Within HSE, an In-for-Ga substitution (In$_{Ga}$) (next to 3 N and 1 P) in Ga3 N2 P1 (R3) (on 1 of 24 sublattice sites) is found to have a calculated largest eigenvalue gap in the neighborhood of the Fermi level of 1.104 eV and a calculated energy gap between occupied and unoccupied states of 1.104 eV. Within GGA-PBEsol, Lu1 Na1 O2(11-20) (R-3m) (9.9 Å thick layer) is found to have an ionisation energy of 4.20 eV. Au1 Cu1 Lu2 (Pmc2$_{1}$) was studied in GGA-PBEsol, where its Debye characteristic temperature from elastic data equals 188.8 K. Ba2 Ca1 S3(010) (Immm) (12.3 Å thick layer) was studied in HSE, where its mean nearest-neighbour distance equals 2.980 Å, its slab thickness between the outermost nuclei equals 9.394 Å and its shortest interatomic distance equals 2.894 Å. Within r²SCAN, CaCu8As4 (I4/m) is found to have a calculated energy gap of 0.00 eV. An isolated sheet of Hg1 Po1 Se2 (C2/m) (4-layer-thick film) was studied in PET-MAD-S 1.6+D3(BJ) (machine-learned potential), where its cleaving energy equals 0.47 J/m^2. Within r²SCAN, Fe1 P1 Se1(001) (P2$_{1}$/c) (7.9 Å thick layer) is found to have a surface energy σ of 0.68 J/m^2. Within HSE, Ni2 S4 Sn1 (Fd-3m) is found to have a ΔE$_{f}$ of -0.23 eV atom⁻¹. A neutral Se vacancy (site 4 of 8) in Ta3WSe8 (Cm) (36-atom cell) was studied in rVV10, where its DOS within ~0.4 eV of E$_{F}$ equals 0.384 states/eV per atom. Within r²SCAN, a neutral Rb vacancy in RbSnCl3 (R-3) (30-atom cell) is found to have an average outward relaxation of the first-neighbor shell around the defect of 0.260 Å and a maximum host-atom displacement of 2.404 Å. Within HSE, the (11-20) surface of InGa4As2Sb3 (R3m) (6.4 Å film) (remark: doubtful: it includes the strain energy of another functional's geometry) is found to have a surface energy σ of 0.55 J/m^2. A neutral Zn vacancy in IrZnGa4 (I4/mcm) (24-atom cell) was studied in r²SCAN, where its DOS within ~0.4 eV of E$_{F}$ equals 0.384 states/eV per atom. Within r²SCAN+rVV10, Al1 Au1 S2(010) (P2/c) (7.1 Å thick layer) is found to have an E$_{vac}$ − E$_{CBM}$ of 3.67 eV. The (11-20) surface of LiSrP (P63/mmc) (6.5 Å film) was studied in rVV10 (remark: doubtful: it includes the strain energy of another functional's geometry), where its surface energy σ equals 1.06 J/m^2. Ag1 Nb1 Rb2 S4(010) (Fddd) (13.5 Å thick layer) was studied in rev-vdW-DF2, where its E$_{vac}$ − E$_{CBM}$ equals 3.22 eV. ReB2-type RuB$_{2}$(10-10) (5.0 Å thick layer) was studied in GGA-PBEsol (remark: doubtful), where its DOS within ~0.2 eV of E$_{F}$ equals 0.322 states/eV per atom. Within r²SCAN, ordered Cd$_{0.4}$Zn$_{0.6}$Te$_{0.1}$S$_{0.3}$Se$_{0.6}$ (Pm) is found to have a V/N of 24.6 Å³ per atom. ordered Ta$_{0.5}$Nb$_{0.5}$NiAl$_{2}$(010) (Cm) (9.4 Å thick layer) was studied in BEEF-vdW (remark: doubtful: it includes the strain energy of another functional's geometry), where its surface energy σ equals 1.97 J/m^2. A neutral missing Nb atom (V$_{Nb}$) in Mn1 Nb2 Ta2 (I4/mmm) (25-atom host supercell) was studied in v2-sregTM, where its DOS within ~0.4 eV of E$_{F}$ equals 0.873 states/eV per atom. Cd2Zn3S2Se3 (Imm2) was studied in GGA-PBEsol, where its calculated energy gap equals 0.92 eV. Within r²SCAN+rVV10, Mn4 Nb5 W1(110) (P4/mmm) (4.3 Å thick layer) (remark: doubtful: it includes the strain energy of another functional's geometry) is found to have a surface energy σ of 3.02 J/m^2. Within r²SCAN+D3(BJ)-ATM, the (010) surface of La3Pt2Ge4 (C2/m) (6.5 Å film) is found to have an electron work function of 3.72 eV. ordered Al$_{0.5}$In$_{0.25}$Ga$_{0.25}$Te$_{0.5}$Se$_{0.5}$ (Pm) was studied in PET-MAD-S 1.6+D3(BJ) (machine-learned potential), where its V/N equals 28.5 Å³ per atom. Within HISS, Sn3Ge4C (P3m1) is found to have a DOS within ~0.2 eV of E$_{F}$ of 0.063 states/eV per atom.